DFT results

r2SCAN+rVV10 gives La2PBr2 (space group P-3m1) a volume of 31.5 Å³ per atom.
r2SCAN+rVV10 gives Cl6CuScTl2 (space group R3) a density of 4.81 g/cm³ and a cohesive energy of 3.72 eV/atom.
PBEsol gives the Si-polar 3C-SiC(111) surface with a mixed 2:1 F/Br termination (remark: counted from the hydrogen-terminated face) an added surface stress of -0.937 N/m.
r2SCAN predicts that HfO2: monoclinic HfO2 with 1 N and 1 Si added, and 1 O removed, in charge state +2, structure f9b45b has an energy from the start of -0.14 eV.
HSE06 predicts that BrCdCl (space group Pnma) has a calculated least direct gap of 3.79 eV.
r2SCAN+rVV10 predicts that AgAuTe4 (space group P2/c) has a density of 7.96 g/cm³, an energy above competing phases of -20 meV/atom, a cohesive energy of 2.91 eV/atom and a states at Fermi level of 0.04 per eV per atom. As measured, AgAuTe4 (P2/c) has a density of 8.161 g/cm³ (sylvanite).
r2SCAN gives CeILaSi (space group P3m1) a formation energy of -1.07 eV per atom.
r2SCAN gives MgPt2 (space group Pnma) a density of 14.93 g/cm³, an energy above competing phases of 18 meV/atom, a cohesive energy of 5.06 eV/atom and a states at Fermi level of 0.43 per eV per atom.
r2SCAN gives the (0001) surface of La2NO (space group R-3m) a surface energy of 1.14 J/m².
r2SCAN+rVV10 predicts that AsHfS4 (space group Pm) has a volume of 22.9 Å³ per atom.
PBE predicts that La2Os3Tc9Th4 (space group R-3m) has a density of 12.59 g/cm³, an energy above competing phases of 38 meV/atom, a cohesive energy of 6.82 eV/atom and a states at Fermi level of 1.10 per eV per atom.
HSE (33% exact exchange) with charged-cell correction predicts that C-doped AlP–50% GaP (doping level 10^18.35 cm⁻³) annealed at 375 °C after growth at 1000 °C in 10^−1.5 bar of hydrogen at anion share 0 has an acceptor level of 0.0624 eV.
r2SCAN predicts that ScIrSb (space group F-43m) has a formation energy of -0.97 eV per atom.
r2SCAN predicts that Zr3Pd5 (space group P4/nmm) has a volume of 17.6 Å³ per atom.
PBE predicts that the (01-12) surface of CaTh2N3 (space group P-3m1) has a work function of 2.04 eV.
r2SCAN predicts that Ruddlesden-Popper Ba2S4Zr has a density of 4.18 g/cm³, an energy above competing phases of -3 meV/atom and a cohesive energy of 5.31 eV/atom.
r2SCAN gives B2O9S2 (space group C2) an electronic permittivity by r2SCAN of 2.59.
r2SCAN gives the (1 1 2) surface of La2LuO6Sc (space group C2/m) (remark: perhaps lowered by a distortion) a surface energy of 1.09 J/m².
HSE06+D3 gives Ba2C6Cs2Mg3O18 (space group R-3) a calculated band gap of 5.51 eV.
r2SCAN gives Pd5TlP (space group P4/mmm) a volume of 15.9 Å³ per atom.
r2SCAN gives Ca5N6Si2 (space group C2/c) a formation energy of -1.35 eV per atom.
r2SCAN gives the (2 0 -1) surface of AsLa2OsSi (space group C2/m) a work function of 2.25 eV.
HSE06 predicts that Cs5Ca2Sn2Cl13 (space group I4mm) has a calculated least direct gap of 1.59 eV.
PBEsol gives Cu: the Cu(111) surface with 3 O and 3 H added, structure 0a08ba an energy from the start of -3.55 eV.